Computed values

crystal	symmetry	case	functional	remark	E_surf [J/m2]	measured
CaFI	P63/mmc	(11-20) surface, 5.5 Å film	DFT-PBE	-	0.11	-
GeSiO4	Cmmm	(010) surface, 12.3 Å film	DFT-PBEsol	-	1.10	-
monoclinic ZnNa2GeO4(010) surface	C2/m	slab thickness = 7.6 Å	DFT-PBE	-	0.76	-
orthorhombic MoWVSi6(100) surface	Fmm2	slab thickness = 6.8 Å	r²SCAN+SOC	doubtful: it includes the strain energy of another functional's geometry	2.28	-
orthorhombic TiGeO4(010) surface	Cmmm	slab thickness = 6.5 Å	DFT-r2SCAN	-	0.89	-
orthorhombic tin (Sn)	Imma	(100) slab, slab thickness = 14.4 Å	DFT-PBE	-	0.37	Sn (phase not stated): mean surface energy = 0.68 J/m² (at melting point)
orthorhombic Ni2PtFe(110) surface	Pmmm	slab thickness = 8.4 Å	EAM (force field)	-	2.19	-
orthorhombic NiRuGe2(010) surface	Pmc2_1	slab thickness = 6.2 Å	DFT-PBEsol	-	2.73	-
tetragonal MnCaSi(100) surface	P4/nmm	slab thickness = 3.9 Å	DFT-PBEsol	-	1.34	-
rhombohedral CdCaF4(11-20) surface	R-3m	slab thickness = 7.6 Å	DFT-PBEsol	-	0.59	-
TaNi3	Pmmn	(001) surface, 9.1 Å film	DFT-PBE	-	2.54	-
cubic Cs3AlF6	Fm-3m	(110) surface, 9.8 Å film	DFT (LDA)	doubtful: it includes the strain energy of another functional's geometry	0.42	-
hexagonal Li2Ba2CS(11-20) surface	P-6m2	slab thickness = 6.2 Å	PET-MAD-S 1.6 (machine-learned potential)	-	0.54	-
trigonal tellurium(10-11) surface	P3_221	slab thickness = 8.4 Å	DFT-PBEsol	doubtful: it includes the strain energy of another functional's geometry	0.36	-
beta-mercury sulfide(110) surface	-	slab thickness = 4.2 Å	DFT-PBE	doubtful: it includes the strain energy of another functional's geometry	0.11	-
tetragonal V4TiSi3(101) surface	I4/mcm	slab thickness = 8.5 Å	PET-OMAD-S (machine-learned potential)	-	2.32	-
orthorhombic SnHfO4(100) surface	Cmmm	slab thickness = 10.1 Å	DFT-PBE	doubtful: it includes the strain energy of another functional's geometry	1.04	-
tetragonal WLi4O4(101) surface	I4/m	slab thickness = 5.9 Å	DFT-PBE	-	0.43	-
trigonal AlGaNAs(11-20) surface	P3m1	slab thickness = 9.0 Å	PBE+D3(BJ)	doubtful: it includes the strain energy of another functional's geometry	0.40	-
B20 RuGe(001) surface	P2_13	slab thickness = 9.7 Å	DFT (LDA)	doubtful: it includes the strain energy of another functional's geometry	2.03	-
rhombohedral Sn2PbAu2Mg(11-20) surface	R3m	slab thickness = 4.6 Å	MACE-MPA-0 (machine-learned potential)	-	0.47	-
γ-TiCu	P4/nmm	(110) surface, 4.4 Å film	DFT (LDA)	doubtful: it includes the strain energy of another functional's geometry	2.09	-
hexagonal WHfN2(11-20) surface	P-6m2	slab thickness = 7.3 Å	vdW-DF-cx	doubtful: it includes the strain energy of another functional's geometry	2.99	-
rhombohedral HgCdAsI(11-20) surface	R3m	slab thickness = 4.6 Å	DFT-PBEsol	doubtful: it includes the strain energy of another functional's geometry	0.19	-
Sr2TiSnO6	I4/m	(100) surface, 5.5 Å film	rigid-ion Morse (force field)	doubtful	1.43	-
orthorhombic ordered Mg0.6Cd0.4O(010) surface	Immm	slab thickness = 4.4 Å	DFT-PBE	doubtful: it includes the strain energy of another functional's geometry	0.57	-
rhombohedral InBNSb(11-20) surface	R3m	slab thickness = 5.4 Å	PET-MAD-S 1.6 (machine-learned potential)	-	0.67	-
hexagonal AgCo(11-20) surface	P-6m2	slab thickness = 5.3 Å	DFT-PBEsol	-	1.34	-
monoclinic ordered In0.25Al0.75As(010) surface	Cm	slab thickness = 6.1 Å	DFT-PBE	doubtful: it includes the strain energy of another functional's geometry	0.67	-
tetragonal NbVO4(110) surface	I4_1md	slab thickness = 9.4 Å	WC	doubtful: it includes the strain energy of another functional's geometry	1.19	-
brannerite-type cadmium metavanadate(010) surface	C2/m	slab thickness = 5.3 Å	DFT-PBEsol	-	0.65	-
rhombohedral NiRu(10-10) surface	R-3m	slab thickness = 5.3 Å	MACE-MPA-0 (machine-learned potential)	-	2.37	-